Task: estimate the LDA result for hexagonal Cs3Cl2Br (P-6m2, hexagonal) (under uniaxial strain of +0.8% in the [0001] direction).
Answer: CBM effective mass 0.53 m0

Task: estimate the mBEEF result for hexagonal CrCo (P-6m2, hexagonal).
Answer: density of states within about 0.2 eV of the Fermi energy 1.203 states/eV per atom, mean Fermi velocity ⟨v_F⟩ 3.153 10⁵ m/s and energy per atom referenced to the P4/mmm structure 125.1 meV/atom

Task: estimate the PBEsol result for tetragonal Zr5S4 (I4/m, tetragonal).
Answer: density of states within about 0.2 eV of the Fermi energy 0.721 states/eV per atom

Task: estimate the r²SCAN+D3(BJ) result for rhombohedral Hf2PtS6 (R-3, rhombohedral).
Answer: calculated minimum vertical band gap 1.797 eV